Computed values

Sn1 Ta1 Ti1 (space group I4/mmm, No. 139)
functional: PET-OMAD-S (machine-learned potential)
C44: 25.02 GPa
isotropic Poisson ratio (VRH): 0.376

PbTi2O5 (space group Pmmn), neutral Pb vacancy, 32-atom cell, from the pure elements
functional: PBEsol
energy of formation: 4.0 eV

Fe4 Mn1 Ni2 Pt3 (space group C2/m, No. 12)
functional: r²SCAN
lattice parameter along the a axis: 8.239 Å
b-axis lattice constant: 3.781 Å
c-axis lattice parameter: 8.456 Å

2H-TaSe₂ (space group P6₃/mmc, No. 194), Sn_Ta, 1 in 8
functional: LDA
remark: doubtful: it includes the strain energy of another functional's geometry
substitutional energy: 3.4 eV

Ga3Al2N2P3 (space group Cm), (010) surface, 5.3 Å film
functional: HISS
IP: 6.1 eV

Ag1 La1 Se3 Sr1 (space group P2₁/m, No. 11)
functional: HSE06
calculated VBM–CBM gap: 2.0 eV

Pd2 Si2 Yb1 (space group I4/mmm, No. 139), neutral Hᵢ, 25-atom cell
functional: r²SCAN
greatest distance moved by any host atom: 0.061 Å

Au1 In3 Pd4 (space group P4/mmm, No. 123), neutral Au_Pd, 32-atom cell
functional: r²SCAN
greatest distance moved by any host atom: 0.118 Å

Nb5 Ta4 Ti1 (space group P4/mmm, No. 123), (1 0 1) slab, 9.6 Å film
functional: HSE06
E_vac − EF: 3.6 eV

Tl2PdClBr3 (space group Amm2)
functional: optB88-vdW
remark: doubtful: it includes the strain energy of another functional's geometry
ΔEf: -0.9 eV per atom

ScIn3GaN5 (space group R3m), Sn substituting for In (site 1 of 3), 1 in 9
functional: r²SCAN
substitutional energy: 0.7 eV

theta-MnN (space group I4/mmm, No. 139), Cu_Mn, 1 in 16
functional: BEEF-vdW
D(E) averaged from about 0.4 eV below to about 0.4 eV above EF: 0.413 states/eV per atom
DOS spin polarization near EF: 5.67 %
net μ_spin per cell: 4.343 Bohr magnetons
highest spin moment of any atom: 3.264 Bohr magnetons

Ag3 Pt1, (11-20) surface slab, about 8 Å thick ({110} on the underlying cubic axes), with Au for the outermost Ag
functional: MS1
E_vac − EF: 4.9 eV

Ba2 Hf1 S4 (space group P2₁/m, No. 11)
functional: r²SCAN
calculated width of the largest electronic gap close to EF: 2.940 eV
calculated HOMO-LUMO energy gap ΔEHL: 2.940 eV

Au1 Y2 Zn1 (space group Fm-3m, No. 225), neutral Au_Zn, 32-atom cell
functional: PBEsol
D(E) averaged from about 0.4 eV below to about 0.4 eV above EF: 0.759 states/eV per atom

Ga3 Rh1 Sc2 (space group P6₃/mmc, No. 194), (10-10) slab, 4.5 Å film
functional: HSE12s
D(E) averaged from about 0.2 eV below to about 0.2 eV above EF: 0.506 states/eV per atom